Simulation summary

Within PBEsol, luzonite-type InGa$_{3}$As$_{4}$ is found to have a wavenumber of the lowest-lying optical phonon at the Brillouin zone centre (negative if imaginary) of 58.60 cm^-1, an average lattice thermal conductivity at room temperature of 20.57 W m-1 K-1 and a mean κ$_{lat}$ of the monoisotopic crystal at room temperature of 20.72 W m-1 K-1.

Within r2SCAN, Cu2MgSiTe4 (I-42m) is found to have a wavenumber of the lowest-lying optical phonon at the Brillouin zone centre (negative if imaginary) of 51.77 cm^-1, an average lattice thermal conductivity at room temperature of 6.330 W m-1 K-1, a phonon thermal conductivity κ$_{ph}$ in the plane normal to c at room temperature of 6.691 W m-1 K-1, a lattice thermal conductivity in the c direction at room temperature of 5.609 W m-1 K-1 and a mean κ$_{lat}$ of the monoisotopic crystal at room temperature of 6.471 W m-1 K-1.

HfTiZnGa (I-4m2) was studied in PET-OMAD-S (machine-learned potential), where its wavenumber of the lowest-lying optical phonon at the Brillouin zone centre (negative if imaginary) equals 151.4 cm^-1.

MgSnO$_{2}$ (I4mm, #107) ((100) in-plane biaxial strain of +1%, no out-of-plane cell relaxation) was studied in PET-OMat-S+D3(BJ) (machine-learned potential), where its wavenumber of the lowest-lying optical phonon at the Brillouin zone centre (negative if imaginary) equals 199.9 cm^-1.

Within LDA, BaCaOTe (P6$_{3}$mc, #186) is found to have a wavenumber of the lowest-lying optical phonon at the Brillouin zone centre (negative if imaginary) of 46.72 cm^-1.

K4H3F (I4/mmm) (at 3 GPa) was studied in r2SCAN, where its wavenumber of the lowest-lying optical phonon at the Brillouin zone centre (negative if imaginary) equals 81.59 cm^-1, its orientationally averaged electronic relative permittivity ε$_{r}$,∞ equals 2.482, its mean long-wavelength refractive index equals 1.575 and its Δn (n$_{e}$ − n$_{o}$) equals -0.003.

Within PBEsol, V$_{2}$Ag$_{3}$ (I4/mmm, #139) is found to have a wavenumber of the lowest-lying optical phonon at the Brillouin zone centre (negative if imaginary) of 74.13 cm^-1.

TaVSn2 (I4mm) (at 1 GPa) was studied in PET-OMAD-S (machine-learned potential), where its wavenumber of the lowest-lying optical phonon at the Brillouin zone centre (negative if imaginary) equals 70.86 cm^-1.

Within SG4, TaNb$_{2}$Au$_{3}$ (P4/mmm, #123) is found to have a wavenumber of the lowest-lying optical phonon at the Brillouin zone centre (negative if imaginary) of 68.06 cm^-1.

Within MACE-MPA-0 (machine-learned potential), KRhS$_{2}$ (P$\bar{3}$m1, #164) is found to have a wavenumber of the lowest-lying optical phonon at the Brillouin zone centre (negative if imaginary) of 78.88 cm^-1.

HfGa2 (Cmcm) was studied in HSE06, where its wavenumber of the lowest-lying optical phonon at the Brillouin zone centre (negative if imaginary) equals 66.22 cm^-1.

BaSr$_{2}$Sb$_{2}$ (P$\bar{3}$m1, #164) was studied in PBEsol+D3, where its wavenumber of the lowest-lying optical phonon at the Brillouin zone centre (negative if imaginary) equals 73.45 cm^-1.

wolframite-type InVO$_{4}$ (P2/c, #13) (biaxial ε$_{∥}$ = -1.5%, (100) plane) was studied in r2SCAN, where its wavenumber of the lowest-lying optical phonon at the Brillouin zone centre (negative if imaginary) equals 79.02 cm^-1, its orientationally averaged electronic relative permittivity ε$_{r}$,∞ equals 6.110 and its mean long-wavelength refractive index equals 2.472.

Within PBEsol, Ag$_{2}$InBS$_{4}$ (I$\bar{4}$, #82) (biaxial ε$_{∥}$ = +3%, (001) plane) is found to have a wavenumber of the lowest-lying optical phonon at the Brillouin zone centre (negative if imaginary) of 24.98 cm^-1.

Within PET-OMat-S (machine-learned potential), Sc$_{2}$ZrIn (Pmm2, #25) is found to have a wavenumber of the lowest-lying optical phonon at the Brillouin zone centre (negative if imaginary) of 86.34 cm^-1.

Within MACE-MPA-0 (machine-learned potential), Sr$_{2}$Ru$_{4}$Si$_{2}$AsP (Amm2, #38) ([010] axis strained uniaxially by -1%) is found to have a wavenumber of the lowest-lying optical phonon at the Brillouin zone centre (negative if imaginary) of 94.00 cm^-1.

Within PET-MAD-S 1.6 (machine-learned potential), Hg$_{4}$Se$_{3}$Te (R3m, #160) (biaxial ε$_{∥}$ = -2.4%, (11$\bar{2}$0) plane) is found to have a wavenumber of the lowest-lying optical phonon at the Brillouin zone centre (negative if imaginary) of 11.87 cm^-1.

Within r2SCAN, Sn$_{4}$PbGeSi$_{2}$ (Cm, #8) (biaxial ε$_{∥}$ = +3%, (001) plane) is found to have a wavenumber of the lowest-lying optical phonon at the Brillouin zone centre (negative if imaginary) of 28.90 cm^-1.

Within N12, Mg2HgSSe2 (P3m1) is found to have a wavenumber of the lowest-lying optical phonon at the Brillouin zone centre (negative if imaginary) of 35.80 cm^-1.

Within PET-OMat-S (machine-learned potential), ZnPt$_{2}$Ga (I4/mmm, #139) is found to have a wavenumber of the lowest-lying optical phonon at the Brillouin zone centre (negative if imaginary) of 37.62 cm^-1.

NaBeAs (P$\bar{6}$m2, #187) was studied in PET-OMat-S+D3(BJ) (machine-learned potential), where its wavenumber of the lowest-lying optical phonon at the Brillouin zone centre (negative if imaginary) equals 145.2 cm^-1, its average lattice thermal conductivity at room temperature equals 12.13 W m-1 K-1, its phonon thermal conductivity κ$_{ph}$ in the plane normal to c at room temperature equals 16.70 W m-1 K-1, its lattice thermal conductivity in the c direction at room temperature equals 2.991 W m-1 K-1 and its mean κ$_{lat}$ of the monoisotopic crystal at room temperature equals 12.13 W m-1 K-1.

Within r2SCAN, LaCN$_{2}$Cl (P2$_{1}$/m, #11) is found to have a wavenumber of the lowest-lying optical phonon at the Brillouin zone centre (negative if imaginary) of 75.28 cm^-1, an orientationally averaged electronic relative permittivity ε$_{r}$,∞ of 4.411 and a mean long-wavelength refractive index of 2.100.

ZrIrZnIn (F$\bar{4}$3m, #216) was studied in MACE-MPA-0 (machine-learned potential), where its wavenumber of the lowest-lying optical phonon at the Brillouin zone centre (negative if imaginary) equals 86.70 cm^-1.

AlB$_{4}$N$_{4}$P (R3m, #160) (strained +3.6% in shear between [11$\bar{2}$0] and [1$\bar{1}$00]) was studied in r2SCAN, where its wavenumber of the lowest-lying optical phonon at the Brillouin zone centre (negative if imaginary) equals 168.3 cm^-1.